{"compound": "rhombohedral NaCl", "space_group": "R3m", "system": "ε_biax = +1.5% in the (11-20) plane", "method": "PBEsol", "strain energy [meV/atom]": 0.175, "⟨σ∥⟩ (tension positive) [GPa]": 0.211}
{"compound": "trigonal PtVS3Se", "space_group": "P3m1", "system": "FM", "method": "r²SCAN+D3(BJ)", "near-Fermi-level density of states (DOS, window half-width ≈ 0.4 eV) [states/eV per atom]": 0.351, "spin polarization near EF [%]": 77.00, "maximum local spin moment [Bohr magnetons]": 1.321}
{"compound": "tetragonal KRbBrI", "space_group": "P4/mmm", "method": "LDA", "Debye temperature ΘD from the average sound velocity [K]": 146.1}
{"compound": "Tb6Ni6As17", "space_group": "I-43m", "method": "PBE", "lattice parameter a [Å]": 10.43}
{"compound": "orthorhombic InHf5", "space_group": "Cmmm", "method": "r2SCAN", "near-Fermi-level density of states (DOS, window half-width ≈ 0.2 eV) [states/eV per atom]": 1.012}
{"compound": "Ir2PtAl3", "space_group": "P4/mmm", "system": "on the lattice of Co2PtAl3", "method": "PBEsol", "c33 [GPa]": 414.1, "c44 [GPa]": 175.7, "Poisson's ratio νH in the Hill approximation": 0.330, "longitudinal wave speed cL in a polycrystal [km s⁻¹]": 6.118, "polycrystalline shear wave velocity [km s⁻¹]": 3.079, "Debye temperature ΘD from the average sound velocity [K]": 444.6}
{"compound": "trigonal RuFeZrSr3O9", "space_group": "P3m1", "method": "HSE06", "maximum local spin moment [Bohr magnetons]": 1.995}
{"compound": "tetragonal AlAg2BaSe4", "space_group": "I-42m", "method": "HSE06", "remark": "without LO-TO splitting", "highest Γ-point phonon frequency [cm-1]": 352}
{"compound": "monoclinic SnCdPb2Se2S2", "space_group": "Pm", "system": "ε_biax = +1.6% in the (100) plane", "method": "r2SCAN", "maximum first-shell Pb–neighbour separation r_max [Å]": 3.343, "lattice strain Δd/d0 of the (100) planes [%]": -1.280}
{"compound": "Hf2Mn2Zn", "space_group": "Immm", "method": "r2SCAN", "reflectance at 589 nm [%]": 56.64, "refractive index at 589 nm": 3.083, "extinction coefficient at 589 nm": 3.430, "refractive index at 193 nm": 1.317, "extinction coefficient at 193 nm": 2.066}
{"compound": "hexagonal Ni3TiSiGe", "space_group": "P-6m2", "system": "at 6 gigapascals", "method": "r2SCAN", "V/N [Å3/atom]": 12}
{"compound": "alpha-TaBiO4", "lab value": "TaBiO4 (phase not stated): band gap 2.7 eV", "method": "HSEsol", "calculated bandgap [eV]": 4.3}
{"compound": "Y3Ru2In", "space_group": "P4/mmm", "system": "-1% uniaxial strain along [100]", "method": "PBEsol+DMFT", "highest long-lived on-site d-electron moment in the paramagnetic (PM) phase [Bohr magnetons]": 0.000, "max. instantaneous d moment [Bohr magnetons]": 1.457, "quasiparticle mass renormalization": 1.079}
{"compound": "orthorhombic Al4CuIrBa2", "space_group": "Amm2", "system": "ε_biax = -2.4% in the (100) plane", "method": "r2SCAN", "V/N [Å3/atom]": 23}
{"compound": "tetragonal NaK3Cl8F4", "space_group": "I4/mmm", "method": "PBEsol", "electron effective mass [m₀]": 0.50}
{"compound": "orthorhombic CBrN", "space_group": "Imm2", "method": "LDA", "electron effective mass [m₀]": 0.90}
{"compound": "H-type La2Si2O7", "space_group": "P-1", "system": "uniaxially strained by -1.6% along [010]", "method": "DD-RSH-CAM", "calculated smallest valence-to-conduction band gap at the same k-point [eV]": 8.671}
{"compound": "hexagonal CoRuMo", "space_group": "P63/mmc", "system": "uniaxially strained by +1.5% along [1-100]", "method": "r2SCAN", "calculated bandgap [eV]": 0.0}
{"compound": "tetragonal VMo4N4", "space_group": "I4/m", "method": "PBEsol", "remark": "without LO-TO splitting", "highest Γ-point phonon frequency [cm-1]": 574}
{"compound": "trigonal Gd2S2Te", "space_group": "P-3m1", "system": "lattice parameters set to Ac2S2Te values", "method": "CAM-B3LYP", "calculated bandgap [eV]": 4.8}
{"compound": "tetragonal Rb2TeCl4Br2", "space_group": "I4/mmm", "method": "HSE06", "V/N [Å3/atom]": 34}
{"compound": "H2NiO2", "space_group": "P-3m1", "method": "HSE06", "total magnetic moment per atom [μB/atom]": 0.4}
{"compound": "PbSn4HgSe6", "space_group": "P2/m", "system": "+3% biaxial strain in the (010) plane", "method": "WC", "calculated bandgap [eV]": 0.0}
{"compound": "monoclinic C4H12Cl2PtS2", "space_group": "P21/c", "system": "at 1.5 gigapascals", "method": "HSE06+D3", "calculated smallest valence-to-conduction band gap at the same k-point [eV]": 4.134}